Simulation summary

1. MgCd2Zn3Te6 (P3m1): r2SCAN hole effective mass (harmonic mean over directions) 0.313 mₑ
2. C₆H₆N₂O₄S (Cc): GLLB-SC (remark: doubtful) hole effective mass (harmonic mean over directions) 3.215 mₑ
3. YInCl₆ (C2/c): LDA (remark: doubtful) hole effective mass (harmonic mean over directions) 1.951 mₑ
4. C₁₉Cr₂Fe₃O₁₉Sb₂ (P1̄), -2% strain applied along the [010] axis: LDA (remark: doubtful) hole effective mass (harmonic mean over directions) 3.972 mₑ
5. rhombohedral BN, +3% [11̄00]/[112̄0] shear strain: rVV10 (remark: doubtful) hole effective mass (harmonic mean over directions) 0.942 mₑ
6. Ga₄AlBN₆ (P3m1): r2SCAN hole effective mass (harmonic mean over directions) 0.594 mₑ
7. GeSb₄S₇ (P3̄m1): LDA (remark: doubtful) hole effective mass (harmonic mean over directions) 0.774 mₑ
8. C₄Se₆ (P2₁/c), at 1 gigapascals: SG4 (remark: doubtful) hole effective mass (harmonic mean over directions) 1.809 mₑ
9. Na₄SrAs₂ (R3̄m): PBEsol hole effective mass (harmonic mean over directions) 0.553 mₑ
10. LaYO3 (R-3), -1.5% biaxial strain in the (11-20) plane: r2SCAN (remark: doubtful) hole effective mass (harmonic mean over directions) 1.444 mₑ
11. C₈H₂₀Cl₄Se₂Sn (P2₁/c), at 1 gigapascals: r²SCAN+D3(BJ)-ATM (remark: doubtful) hole effective mass (harmonic mean over directions) 2.675 mₑ
12. LaBi2O4Cl (P4/mmm): r2SCAN hole effective mass (harmonic mean over directions) 1.042 mₑ, median optical excitation energy 6.697 eV
13. Ga3AlSe2S2 (P3m1): rev-vdW-DF2 hole effective mass (harmonic mean over directions) 0.366 mₑ, shear modulus (VRH average) 19.85 GPa, E_VRH 49.42 GPa, elastic tensor component C11 100.1 GPa, elastic tensor component C12 26.49 GPa
14. W₂Mo₂SSe₇ (P3m1), +1% (0001) biaxial strain: r²SCAN+rVV10 hole effective mass (harmonic mean over directions) 1.049 mₑ, strain energy 2.814 meV per atom, mean in-plane stress σ∥ (positive = tensile) 2.297 GPa
15. C₁₀H₂₄Cu₂N₄O₈ (P1̄), at 1 gigapascals: SCAN+rVV10 (remark: not the ground state; doubtful) hole effective mass (harmonic mean over directions) 2.916 mₑ
16. elpasolite Cs₂KGaF₆, uniaxial strain ∥ [001]: +3%, transverse dimensions constant: PBEsol (remark: doubtful) hole effective mass (harmonic mean over directions) 9.284 mₑ
17. CaLa2ZrO6 (R-3): LMBJ hole effective mass (harmonic mean over directions) 2.124 mₑ
18. C₃₀H₁₈ (C2/c), at 6 gigapascals: AK13 hole effective mass (harmonic mean over directions) 1.329 mₑ
19. LaTaO₄ (Cmc2₁): HLE17 (remark: doubtful) hole effective mass (harmonic mean over directions) 3.146 mₑ
20. Ag2InBiI6 (R3): PBEsol hole effective mass (harmonic mean over directions) 0.372 mₑ, shear modulus (VRH average) 4.45 GPa, E_VRH 11.96 GPa, elastic tensor component C11 26.87 GPa, elastic tensor component C12 14.75 GPa
21. C4H3As3 (Pc): rVV10 (remark: doubtful) hole effective mass (harmonic mean over directions) 3.074 mₑ
22. Tl2PbBr4 (C2/m), -3.6% uniaxial strain along [100]: PBEsol hole effective mass (harmonic mean over directions) 0.357 mₑ, strain energy 0.891 meV per atom, tension-positive uniaxial stress -0.180 GPa
23. C9H7P3 (P-1): r²SCAN+D3(BJ) (remark: doubtful: the cell isn't fully relaxed) hole effective mass (harmonic mean over directions) 2.047 mₑ
24. Cs₃SO₄H (P4̄3m), +2% strain applied along the [111] axis: r2SCAN hole effective mass (harmonic mean over directions) 0.586 mₑ, strain energy 0.612 meV per atom, tension-positive uniaxial stress 0.526 GPa